When the point defect V_{Ba}^0 in Ba2LaO6Ru (space group R-3) (vs. pure elements, 30 atoms/cell) is calculated with HSE06 (remark: not the ground state; doubtful: it includes the strain energy of another functional's geometry), the formation energy E$_f$ is 8.7 eV.
We ran HSE06 on the neutral As vacancy (VAs) in monoclinic CaSnAs$_2$O$_8$ (space group C2/m) (supercell size: 48 atoms, reference: pure elements) and found that its formation energy E$_f$ is 8.5 eV.
When a neutral Ag vacancy in PdAgTl2Cl6 (space group Fm-3m) (40-atom cell, from the pure elements) is calculated with r2SCAN, the formation energy E$_f$ is 0.5 eV.
We ran r2SCAN+rVV10 on neutral Nb on the Cr site (NbCr) in tetragonal Nb$_2$Cr (space group I4/mmm) (supercell size: 27 atoms, chemical potential limit: Cr-rich) and found that its formation energy E$_f$ is -0.2 eV.
We ran HSE06 on a neutral Ag-on-Au antisite (8-fold site) in Sr3Au9Ag2 (space group C2/m) (28-atom cell, from the pure elements) (remark: doubtful: it includes the strain energy of another functional's geometry) and found that its formation energy E$_f$ is 0.3 eV.
When the neutral Ru vacancy (VRu) in trigonal Ba$_3$Ru$_2$ZnO$_9$ (space group P-3m1) (supercell size: 30 atoms, reference: pure elements) is calculated with r2SCAN-L (remark: doubtful: it includes the strain energy of another functional's geometry), the formation energy E$_f$ is 6.2 eV.
When a neutral Ti vacancy in TiHfCN (space group P4/mmm) (32-atom cell, from the pure elements) is calculated with MACE-MPA-0 (machine-learned potential) (remark: doubtful: the cell's symmetry or starting geometry may have kept it from a lower structure), the formation energy E$_f$ is 5.3 eV.
We ran r2SCAN+SOC on neutral N on the P site (NP) (site 2 of 2) in trigonal B$_6$N$_3$P$_2$As (space group P3m1) (supercell size: 48 atoms, reference: pure elements) (remark: doubtful: it includes the strain energy of another functional's geometry) and found that its formation energy E$_f$ is -1.0 eV.